Calculated properties

## Cd2Hg2STe3 (R3m)
PBEsol results
bulk modulus B$_{0}$: 44 GPa

## Hf$_{4}$Co$_{7}$Ge$_{6}$ (Im$\bar{3}$m)
AM05 results
N(E) within ~0.4 eV of E$_{F}$: 0.523 states/eV per atom

## Sc5SbTe4 (I4/m), neutral Sc vacancy (next to 2 Sb and 4 Te), 30-atom cell, from the pure elements
r2SCAN results
defect formation enthalpy ΔH$_{f}$: 0.54 eV

## CaCdV$_{2}$O$_{7}$ (C2)
MVS results
remark: doubtful
hole eff. mass (directional harmonic avg.): 3.317 mₑ

## Sc3N2 (P-3m1), neutral H interstitial, 35-atom cell, Sc-rich
PBEsol results
defect formation enthalpy ΔH$_{f}$: -0.88 eV

## BaMgSi (Pnma), neutral Si vacancy (V$_{Si}$), 24-atom cell
B3PW91 results
remark: doubtful
calculated maximum gap around the Fermi energy: 0.424 eV

## (110)-oriented MgAg$_{2}$Cu surface (Fm$\bar{3}$m), 4.4 Å film
HSE12s results
calculated bandgap energy: 0.00 eV

## AgCdAlTe$_{3}$ (Cm)
r2SCAN+D4 results
V/N: 31.8 Å^3/atom

## Ba2MgB2O6 (R-3m)
DD-PBE0 results
calculated maximum gap around the Fermi energy: 7.910 eV
calculated highest occupied to lowest unoccupied eigenvalue gap: 7.910 eV

## (110)-oriented TiPdNiAl surface (F$\bar{4}$3m), 8.5 Å film
r2SCAN results
surface energy σ: 1.73 J m-2

## Cd$_{5}$ZnSe$_{2}$Te$_{4}$ (P3m1), As substituting for Te (As$_{Te}$) (site 2 of 4), 1 in 16
r2SCAN0 results
calculated highest occupied to lowest unoccupied eigenvalue gap: 0.000 eV

## CaMn4Ge6 (I-42m), (001) surface, 4.4 Å film
PBEsol results
electron work function: 4.44 eV

## CaLaRh$_{4}$In$_{2}$ (P$\bar{6}$m2), neutral Ca vacancy (V$_{Ca}$), 32-atom cell
r2SCAN+SOC results
N(E) within ~0.4 eV of E$_{F}$: 0.725 states/eV per atom

## (101)-oriented Nb$_{5}$W$_{4}$Al surface (P4/mmm), 12.7 Å film
r2SCAN+SOC results
remark: doubtful: it includes the strain energy of another functional's geometry
surface energy σ: 3.19 J m-2

## La$_{8}$Al$_{2}$Ge (C2/m)
rev-vdW-DF2 results
N(E) within ~0.4 eV of E$_{F}$: 1.152 states/eV per atom

## CuGa2S3I (P1)
r2SCAN results
V/N: 22.5 Å^3/atom

## ZrAuCu$_{2}$Ni$_{2}$ (Imm2)
r2SCAN results
V/N: 13.4 Å^3/atom

## (010)-oriented In$_{3}$AsS$_{3}$ surface (Cm), 10.1 Å film
HSE06 results
valence band maximum below the vacuum level: 6.27 eV

## Sr$_{2}$FeO$_{3}$ (Immm)
r2SCAN results
calculated maximum gap around the Fermi energy: 0.220 eV
calculated highest occupied to lowest unoccupied eigenvalue gap: 0.220 eV

## CoFCl (P2$_{1}$/m)
r2SCAN+rVV10 results
calculated bandgap energy: 1.51 eV

## HgZnC$_{4}$N$_{4}$Se$_{4}$ (P1), neutral N vacancy (V$_{N}$), 28-atom cell
PBEsol+SOC results
total spin magnetic moment of the cell: 0.999 Bohr magnetons
maximum local spin moment: 0.322 Bohr magnetons
maximum absolute local orbital moment: 0.002 Bohr magnetons

## (100)-oriented Fr$_{5}$AuBr$_{4}$ surface (I4/mmm), 10.3 Å film
PET-MAD-S 1.6 (machine-learned potential) results
surface energy σ: 0.16 J m-2

## Pb3SnS4 (P21/m), (010) surface, 6.2 Å film
SCAN+rVV10 results
calculated direct band gap: 1.036 eV

## Zr$_{4}$CoNi (Cmme)
EAM (force field) results
G$_{VRH}$: 36.49 GPa
polycrystalline Young's modulus (Hill): 99.87 GPa
highest Gamma-point phonon wavenumber of the calculated cell: 266.4 cm^-1
Poisson's ratio (Hill): 0.368
longitudinal wave velocity of the polycrystalline aggregate: 4.852 km s⁻¹
transverse wave speed c$_{T}$ in a polycrystalline solid: 2.216 km s⁻¹